{"compound": "cubic cobalt silicide (CoSi2)", "space_group": "#225", "system": "Si randomly substituted for Co, 17% of Co sites, equivalent to 5.8 per 100 total lattice sites", "method": "r²SCAN on PBEsol geometries", "approximate Co share of the projected DOS at the Fermi level [%]": 67, "approximate Si share of the projected DOS at the Fermi level [%]": 33}
{"compound": "vitreous SiO2", "system": "reaction Si-O + HCl → Si-Cl + H-O of one molecule with one Si-O bond, single site picked for low TS energy, d(Si–O) = 1.63 Å, attacked Si coordination 4 O, leaving O coordination 2 Si, ∠Si–O–Si = 122°, results at the TS", "method": "r²SCAN+rVV10", "remark": "a learned potential made the glass; the highest of 2 saddles", "interatomic distance from the attacked Si center to the leaving-group O [Å]": 1.82, "distance from the molecule-derived Cl to the attacked Si site [Å]": 2.46, "interatomic distance between the reacting molecule's Cl and the migrating H [Å]": 1.86, "separation between the departing oxygen and the hydrogen being transferred [Å]": 1.04}
{"compound": "gas-phase dissociative electron attachment e⁻ + Mo(MeCp)(NO) → Mo(MeCp)⁻ + NO", "method": "ωB97M-V//ωB97X-D3(BJ)", "remark": "not checked against measurements; a ground state's spin is unsure", "0 K thermochemical threshold energy [eV]": 2.28}
{"compound": "amorphous In-Ga-Zn oxide (In:Ga:Zn = 4:1:1)", "system": "In atom (neighbours O at 2.05, 2.07, 2.17, 2.23 and 2.29 Å; nearest metal Zn at 3.08 Å; 2.73 Å from the defect) at interstitial H (charge +1; as a hydroxyl; nearest metals Zn at 2.4 Å, In at 2.5 Å, In at 2.6 Å, In at 2.7 Å and In at 2.7 Å)", "method": "r²SCAN ΔSCF", "remark": "not checked against measurements; a learned potential made the glass; without the cell's charged background, about 0.2 eV higher per unit of positive charge", "In 3d BE shift vs. mean In BE of the defect-free film [eV]": 0.00}